Simulation summary

Crystal	Case	Theory	Remark	Initial-state O 1s binding-energy shift (relative to its element's mean in the defect-free film) [eV]	Initial-state O 1s binding-energy shift (relative to the same atom without the defect) [eV]
low-density a-InGaZnO<sub>4</sub> model with ρ = 5.24 g·cm⁻³	O atom (bonded to 2 In and 1 Ga; 2.89 Å from the defect) at an O vacancy (charge +2; the missing O was bonded to 1 In and 2 Ga; nearest metals Ga at 2.0 Å, In at 2.6 Å, Zn at 2.8 Å, Ga at 2.8 Å and Ga at 3.2 Å)	r²SCAN	not checked against measurements; a learned potential made the glass; includes a lasting rearrangement of the glass; without the cell's charged background, about 0.2 eV higher per unit of positive charge; with the core hole its sign may differ	-0.32	-0.19